| formula | symmetry | system | theory | remark | result |
|---|---|---|---|---|---|
| wurtzite zinc oxide | No. 186 | Li_{Zn}, charge state -1 | r2SCAN | - | on-site force constant of Li (softest direction) 4.7 eV/Å²; on-site force constant of Li (intermediate direction) 5.0 eV/Å²; on-site force constant of Li (stiffest direction) 5.0 eV/Å² |
| (101)-oriented α-cristobalite SiO₂ with a single-silanol surface concentration of 4.9 × 10¹⁴ cm⁻² | - | Hf atom (bonded to 4 O, and to 2 O of the surface) of intact adsorbed Hf(OMe)4, areal coverage of 0.61 per square nanometer | HSE06 ΔSCF on r2SCAN+rVV10 geometries | its lab check passed, but had no case like this; its calibration, in a metal, may not carry over; less sure for a transition metal in a compound | core-level Hf 4f7/2 binding energy (from the vacuum level of the adsorbate-free surface, calibrated to one measured line) 21.73 eV |
| unsupported 4-cation-layer ZrO₂ (111) slab cleaved from the cubic Fm-3m phase | - | adsorbates: none, symmetry: constrained | HSE06 on r2SCAN+rVV10 geometries | not checked against measurements; keeps its phase only while its symmetry is held | surface energy (mean of both faces) 1.0 J/m2; energy relative to the bulk monoclinic (P21/c) phase 507.7 meV per cation; magnitude of the difference between its faces' vacuum levels 0.00 eV |
| free-standing (01-11) film of 6 cation layers cut from hexagonal (P-3m1) La2O3 | - | indices defined for lattice constants 3.9, 3.9, 6.1 Å, nothing adsorbed | one-shot HSE06 on r2SCAN+rVV10 orbitals and geometries | this method missed its lab check; the k-mesh can miss a band edge | ionisation energy (from the bulk band edge, mean of both faces) 5.97 eV |
| CH₃Cl on Cu(111) | - | - | r2SCAN+rVV10//rev-vdW-DF2 | the same calculation in rev-vdW-DF2 missed its lab check on binding energies | harmonic free energy of adsorption at 10 Pa (200 °C) 0.58 eV; harmonic free energy of adsorption at 10 Pa (300 °C) 0.78 eV; harmonic free energy of adsorption at 10 Pa (400 °C) 0.98 eV |
| the aqueous cleavage of the Si-Si bond of SiH2(OH)-SiH2SiH3 (a cluster model of silicon) by OH⁻ | - | 3 further explicit waters, etchant at 1 mol/L, associative path | ωB97M-V/SMD//B3LYP-D4 | this method missed its lab check; the change with temperature is unreliable | Gibbs energy barrier at 80 °C (largest rise from the reactants or any minimum reached first) 48.4 kJ/mol; log10 of the Eyring rate per bond in s⁻¹ (80 °C, 1 mol/L of etchant) 5.7 |
| an O vacancy with added 2 H near the interface of amorphous Al2O3 on amorphous SiO2 | - | 1.2 Å into the amorphous Al2O3 from interface 1 | HISS | one site in one model; a nearby site is lower; a lower state of another sort isn't counted; includes a wider rearrangement of the stack; a lower structure may be missing; not checked against measurements | passivation reaction energy (negative if exothermic) exchanging atoms with H2 molecules (Fermi level at mid-gap of amorphous Al2O3) -0.56 eV |
| the aqueous cleavage of the Si-H bond of Si(GeH3)F2-H (a cluster model of SiGe) by water | - | 3 further explicit waters, in pure water, associative path | ωB97M-V/C-PCM//B3LYP-D4 | this method missed its lab check; the change with temperature is unreliable | log10 of the Eyring rate per bond in s⁻¹ (80 °C, in pure water) 0.8; log10 of the Eyring rate per bond in s⁻¹ (160 °C, in pure water) 1.6 |
| diamond cubic silicon | No. 227 | Bᵢ, charge 0, spin 1/2, about Cs symmetry, nucleus: Si with 4 Si at 2.33 to 2.36 Å, 3.26 Å from the atom with the most spin | HSE06 | this charge is never the stable one; the isotropic part lacks core polarization | isotropic ²⁹Si hyperfine coupling a -77.6 MHz; axial ²⁹Si hyperfine coupling b (A∥ = a + 2b) -17.7 MHz |
| 3-hexyne adsorbed on Ru(0001), with a full layer of H in fcc hollows | - | not dissociated, surface concentration 0.99E14 cm-2 | r2SCAN+rVV10 | at best metastable, as a reacted form is lower in r2SCAN+rVV10; a bond of the surface opens | shortest bond from adsorbate C to surface Ru 2.07 Å; shortest bond from adsorbate C to surface H 1.13 Å; largest change in C-C bond length on adsorption 0.195 Å |
| the reaction RhH(CO)4(g) + 9/4 O2(g) → Rh(s) + 4 CO2(g) + 1/2 H2O(g) | - | - | rev-vdW-DF2 | this method missed its lab check, putting depositions too far uphill | electronic reaction energy -11.70 eV; reaction free energy with each gas at 1 bar (200 °C) -11.83 eV; reaction free energy with each gas at 1 bar (300 °C) -11.89 eV; reaction free energy with each gas at 1 bar (400 °C) -11.95 eV |
| BH₃ adsorbed at the fluorinated (0001) face of α-Al₂O₃, 15.3 bridging F per square nanometre | - | not dissociated, surface concentration 0.73E14 cm-2 | ωB97M-V//r2SCAN+rVV10 | not checked against measurements; counts from the monomer, though the vapour can be largely dimers | adsorption energy (negative if bound) -0.20 eV |
| reactant complex of the gas-phase abstraction Ru(CH2CHCHCH2)(PhEt) + H → Ru(cyclo[C(CHCH3)CHCHCHCHCH])(CH2CHCHCH2) + H2 | - | doublet; PhEt: ethylbenzene | ωB97X-D3(BJ) | - | entropy at 298 K and 1 bar relative to the separated reactants -95.5 J/(mol K); Ru-H distance (additional bond between the two reactants) 1.62 Å; Ru-H Mayer bond order (additional bond between the two reactants) 0.82; total Hirshfeld charge on the first reactant's atoms 0.11 e; net spin population on the first reactant's atoms 0.91 |
| HF₂⁻-induced splitting of Ge(SiH₃)(OH)₂-SiH₃ (SiGe model cluster) at its Ge–Si bond under aqueous conditions | - | with 4 extra water molecules treated explicitly, 1 mol L⁻¹ etchant, direct pathway involving no adduct | r2SCAN-D4/SMD//B3LYP-D4 | this method missed its lab check | Gibbs energy of the reactant complex relative to the separated reactants (25 °C) 3.0 kJ/mol; Gibbs energy of the first transition state relative to the separated reactants (Ge-F forms and Ge-Si breaks, 25 °C) 126.1 kJ/mol; Gibbs energy of the intermediate relative to the separated reactants (with the bond broken and a new group on the center, 25 °C) 114.5 kJ/mol; Gibbs energy of the second transition state relative to the separated reactants (2 H transfers, 25 °C) 111.2 kJ/mol; Gibbs energy of the product complex relative to the separated reactants (25 °C) -22.1 kJ/mol |
| As–Pt pair (neutral atoms, isolated) | - | lowest electronic state found, relative to the separated-atom limit | scalar-relativistic PBE0 | not checked against measurements | interaction energy (0.8 Å apart) 531.8 eV; interaction energy (0.9 Å apart) 327.2 eV; interaction energy (1 Å apart) 203.9 eV |
| gaseous Cu(Me-amd) | - | name: (N,N'-dimethylacetamidinato)copper | ωB97M-V//ωB97X-D3(BJ) | not checked against measurements | adiabatic electron affinity (the anion is rearranged) 0.80 eV |
| the reaction SiI2CH3* → SiICH3* + I* on Mo(110) | - | - | harmonic transition-state theory on RPBE//rev-vdW-DF2 | the saddle is mainly another motion than the bond's breaking; a reactant or product has no intact minimum; further bonds break past the saddle | log10 of the forward rate constant in s⁻¹ (200 °C) 11.3; log10 of the forward rate constant in s⁻¹ (300 °C) 11.5; log10 of the forward rate constant in s⁻¹ (400 °C) 11.6 |
| free-standing (110)-cut membrane of rutile-structured GeO₂ (P42/mnm) comprising 4 cationic layers | - | double-sided adsorption, 2 H₂O per side per (2×1) cell of 36 Å² | one-shot HSE06 on r2SCAN+rVV10 orbitals and geometries | this method missed its lab check; sensitive to the arrangement of H; the k-mesh can miss a band edge | ionisation energy (from the bulk band edge, mean of both faces) 7.89 eV |
| gas-phase ion-pair formation e⁻ + In(allyl)Me → In(allyl)⁺ + CH3⁻ + e⁻ | - | - | r2SCAN-D4//ωB97X-D3(BJ) | not checked against measurements | thermochemical threshold energy at 0 K 7.74 eV |
| the reaction Cu(acac)2* → Cu(acac)* + acac* on Al-terminated θ-CuAl2(001) precovered with 1.6 acac per nm² | - | 1.83 nm² cell, acac: acetylacetonate | harmonic transition-state theory on optB88-vdW//rev-vdW-DF2 | the same calculation in rev-vdW-DF2 missed its lab check on clean surfaces' barriers; the surface itself rearranges; the layer rearranges into a higher form than its reference, and a lower one may exist; it may split as it lands; the barrier may be far too high, as the path may not begin at the reactant's lowest pose; the saddle has no imaginary mode on a rigid slab; may be too fast, as any rise to the separated fragments isn't counted | log10 of the forward rate constant in s⁻¹ (200 °C) 4.2; log10 of the forward rate constant in s⁻¹ (300 °C) 5.6; log10 of the forward rate constant in s⁻¹ (400 °C) 6.6 |
| a-InGaZnO₄ (cooling rate 270 K/ps) | - | Ga atom (bonded to 4 O at 1.84 to 1.89 Å) (the lower in coupling of 2 such), quenched, defect-free, sample ID 1 | HSE06 on r2SCAN geometries | such values missed their lab check; a learned potential made the glass | quadrupole coupling C_Q of ⁷¹Ga -16.5 MHz |
| Pca2_1 HfO₂ (100) slab in vacuum (2 cation layers) | - | polar along c, each face carrying 2 H₂O per 25 Å² surface cell | one-shot HSE06 on r2SCAN+rVV10 orbitals and geometries | this method missed its lab check; sensitive to the arrangement of H; the k-mesh can miss a band edge | ionisation energy (from the bulk band edge, mean of both faces) 6.85 eV |
| gas-phase reaction Zr(MeCp)2Me(OMe) + HF → Zr(MeCp)2MeF + MeOH | - | - | transition-state theory on ωB97M-V//PBE0-D3(BJ) | not checked against measurements; the reactants first form a complex; the barrier from the reactants' complex may be much higher | log10 of the rate per molecule in s⁻¹ under 100 Pa of the co-reactant (200 °C) 5.3; log10 of the rate per molecule in s⁻¹ under 100 Pa of the co-reactant (300 °C) 4.7; log10 of the rate per molecule in s⁻¹ under 100 Pa of the co-reactant (400 °C) 4.3 |
| CH₃N on Al-terminated Al₃Ti(110) | - | - | rev-vdW-DF2 | - | shortest bond from adsorbate N to surface Al 1.87 Å; shortest bond from adsorbate N to surface Ti 2.25 Å; C-H bond length within the adsorbate 1.10 Å; C-N bond length within the adsorbate 1.48 Å |
| p(2×2)-O/Ir(111) (0.25 ML, fcc hollow) | - | Si atom (bonded to 2 F, and to O and Ir of the surface) of intact adsorbed SiF2, areal coverage of 0.98 per square nanometer | PBEsol ΔSCF on r2SCAN+rVV10 geometries | its lab check passed, but had no case like this; a bond of the surface opens | core-level Si 2p3/2 binding energy (from the Fermi level, calibrated to one measured line) 100.50 eV |
| gaseous SnMe2(OH)⁻ | - | singlet, anion of: hydroxodimethyltin | ωB97X-D3(BJ) | - | zero-point energy 2.238 eV |
| an antiparallel bilayer of SnS2 midway between AbC AcB and AbC BaC stacking | - | under a vertical pressure of 4 GPa, sites lettered from the bottom, anions in capitals | r2SCAN+rVV10 | not checked against measurements | energy (enthalpy) relative to AbC AcB stacking 51.47 meV per unit cell; interlayer spacing between the facing atomic planes 2.742 Å |
| ZrO₂ (polar orthorhombic, No. 29) doped with Y on 3.12% of cation sites and F on 1.56% of anion sites | - | unstressed, disorder represented by a single Zr₃₁YO₆₃F quasirandom cell | LDA | - | mean static permittivity (at fixed strain) 24.2; static permittivity along the long axis a (at fixed strain) 21.0; static permittivity along b (at fixed strain) 26.3; static permittivity along the polar axis c (at fixed strain) 25.4 |
| wurtzite AlN with Ca on 16.7% of the cation sites and Ta on 8.33% of the cation sites | - | stress-free, one quasi-random Al36Ca8Ta4N48 cell | HSE06 | the same calculation in r2SCAN+rVV10 missed its lab check | electromechanical coupling kt² 9.6 % |
| SnO2 (P42/mnm) with P on 4.17% of the Sn sites (1.1×10²¹ cm⁻³) | - | periodic array of neutral dopants, at the undoped r2SCAN lattice | r2SCAN | not checked against measurements | mean linear lattice strain if the cell were freed -0.319 %; lattice strain along c if the cell were freed -0.432 %; lattice strain perpendicular to c if the cell were freed -0.262 %; linear lattice strain per dopant density -2.77 Å³; calculated change in the band gap from the dopants' lattice strain alone 0.116 eV |
| the reaction SiI3OC(CH3)(CHC(CH3)(O))* → acac* + SiI3* on Ru/Si-terminated CsCl-type RuSi(110) | - | acac: acetylacetonate | harmonic transition-state theory on rev-vdW-DF2 | this method missed its lab check on barriers; it probably has a faster way to split; only an estimate, as no saddle converged | log10 of the backward rate constant in s⁻¹ (300 °C, per site at unit coverages) -3.5; log10 of the reaction probability per collision from the gas (300 °C) 0.0 |
| osmium monosilicide (OsSi) | No. 221 | V_{Os} | r2SCAN | - | relaxation volume (108-site supercell) -5.4 Å³ |